First-principles data

According to r²SCAN, a Cl interstitial defect in iridium oxide (IrO<sub>2</sub>) (space group P4<sub>2</sub>/mnm) (alternative low-energy site, Cl kicks out a host O atom and occupies its site, coordinated by 3 Ir and 4 O, 0.26 Å from the nearest ideal O position, with host O displaced off-lattice) has a closest Cl-Ir contact of 2.17 Å and a closest Cl-O contact of 2.57 Å.